First-principles data

With rev-vdW-DF2//r2SCAN+rVV10, we obtain for the reaction Ru(chd)(CO)3 → Ru(chd)(CO)2* + CO* (Ru(chd)(CO)3 = tricarbonyl(1,3-cyclohexadiene)ruthenium) at a full inhibitor layer of bis(dimethylamino)dimethylsilane (bound by SiMe2(NMe2)2 → SiC6H17N2* + ½ H2; 1.9 per nm²) on bare Ru(0001) (1.57 nm² cell) (remark: not checked against measurements; the inhibitors move aside, over an unknown barrier) an energy of the adsorbed products relative to the separated reactants of -2.29 eV.
Calculations on PF* dissociation to F* and P* on δ-Ni2Si(100) with Ni termination (indexed with b < a < c) with harmonic transition-state theory on r2SCAN+rVV10//rev-vdW-DF2 (remark: the same calculation in rev-vdW-DF2 missed its lab check on barriers) yield a log₁₀ of the forward rate constant kf (s⁻¹) at 200 °C of 5.2, a log₁₀ of the forward rate constant kf (s⁻¹) at 300 °C of 6.5 and a log₁₀ of the forward rate constant kf (s⁻¹) at 400 °C of 7.4.
With RPBE, we obtain for Al3Sc (Pm-3m) (L12 structure, in shear on (111) along [1-10], other stresses relaxed) (remark: the same calculation in r2SCAN missed its lab check) an ideal shear strength (first maximum of the true stress) of 6.82 GPa.
Calculations on the gas-phase dissociative ionization e⁻ + GaMe2(nPr) → GaMe2 + nPr⁺ (rearranged) + 2 e⁻ with CCSD(T)//ωB97X-D3(BJ) (remark: not checked against measurements) yield a thermodynamic threshold energy at 0 K of 10.41 eV.